First-principles data

| Compound | Symmetry | System | Functional | Remark | Result |
|---|---|---|---|---|---|
| amorphous HfO2 with 6.7 F per nm² | - | C atom (bonded to 3 H and Ga; C-Ga 1.94 Å) of intact adsorbed GaMe3, coverage 0.84 per nm² | r2SCAN on r2SCAN+rVV10 geometries | one small patch, and a learned potential made the glass; the surface is metastable, as it has a lower form | ground-state QTAIM charge of C -0.42 e; final-state partial charge on C from Bader analysis, including the charge of the core hole -1.22 e; gain in QTAIM electron population of the adsorbate due to the core hole (exaggerates the charge transfer) 0.12 |
| hydroxylated α-Al2O3(0001), with 15.3 bridging OH per nm² | - | C atom (in C3H8AlO2; bonded to 3 H and C; one of 2 alike) of the adsorbed product of the step O-AlMe(OiPr)* + H2O → O-Al(OH)(OiPr)* + CH4 (earlier: AlMe2(OiPr) monomer binds at O-H and loses Me as CH4), coverage 0.73 per nm² | r2SCAN on r2SCAN+rVV10 geometries | the product may have lower forms | ground-state QTAIM charge of C -0.01 e; gain in QTAIM electron population of the adsorbate due to the core hole (exaggerates the charge transfer) 0.09; initial-state ΔBE(C 1s) range across like atoms (max − min) 0.19 eV |
| bare GaAs(110) | - | C atom (in C2H5; bonded to 3 H and C) of reacted GaEt3 (split into C4H10Ga (on As) and C2H5 (on Ga)), coverage 0.74 per nm² | r2SCAN on r2SCAN+rVV10 geometries | other products may be lower | ground-state QTAIM charge of C 0.02 e; final-state partial charge on C from Bader analysis, including the charge of the core hole -1.11 e; gain in QTAIM electron population of the adsorbate due to the core hole (exaggerates the charge transfer) 0.24 |
| 4H-SiC | P63mc | Ga on Si's site next to P on Si's site, 4H polytype, charge 0, on the Si site with 4 C at 1.89 to 1.90 Å and the Si site with 4 C at 1.88 to 1.89 Å | DFT-r2SCAN | - | Bader charge on a single C atom at 1.1 Å from the defect centre -2.36 e; C Bader charge (mean of 2 atoms, 2.4 Å from defect centre) -2.50 e; C Bader charge (mean of 2 atoms, 2.5 Å from defect centre) -2.56 e; Si Bader charge (mean of 4 atoms, 2.7 Å from defect centre) 2.77 e; Bader charge on a single C atom at 3.2 Å from the defect centre -2.53 e; Bader charge on a single C atom at 3.4 Å from the defect centre -2.55 e |
| TiN(111), with a full layer of NH in the places of the next N | - | C atom (in C4H12NSi; bonded to 3 H and C; one of 2 alike) of the adsorbed product of the step N-H* + SiH2(NEt2)2 → N-SiH2(NEt2)* + HNEt2, coverage 1.08 per nm² | r2SCAN on r2SCAN+rVV10 geometries | an idealized termination; the product may have lower forms; the hole is probably overscreened in this small cell; a charge-transfer final state, so the main line may lie higher | final-state partial charge on C from Bader analysis, including the charge of the core hole -1.19 e; gain in QTAIM electron population of the adsorbate due to the core hole (exaggerates the charge transfer) 0.70 |
| bare (111) surface of cubic bixbyite In2O3 | - | C atom (bonded to H, N and C; one of 2 alike) of intact adsorbed pyridine, coverage 0.56 per nm² | r2SCAN on r2SCAN+rVV10 geometries | less sure, as electrons probably drifted into a level that the hole pulls down | final-state partial charge on C from Bader analysis, including the charge of the core hole -0.72 e; gain in QTAIM electron population of the adsorbate due to the core hole (exaggerates the charge transfer) 0.21 |
| bare GaN(10-10) | - | C atom (in C6O5W; bonded to W, and to N of the surface) of reacted W(CO)6 (split into C6O5W (on Ga and N) and O (on Ga)), coverage 1.01 per nm² | r2SCAN on r2SCAN+rVV10 geometries | other products may be lower; less sure, as electrons probably drifted into a level that the hole pulls down | final-state partial charge on C from Bader analysis, including the charge of the core hole -0.27 e; gain in QTAIM electron population of the adsorbate due to the core hole (exaggerates the charge transfer) 1.46 |
| adsorbate-free W (110) facet | - | C atom (bonded to 2 H, C and Si) of intact adsorbed Si(nPr)Cl3, coverage 0.88 per nm² | r2SCAN on r2SCAN+rVV10 geometries | at best metastable, as a reacted form is lower | ground-state QTAIM charge of C -0.78 e; final-state partial charge on C from Bader analysis, including the charge of the core hole -1.45 e; gain in QTAIM electron population of the adsorbate due to the core hole (exaggerates the charge transfer) 0.44 |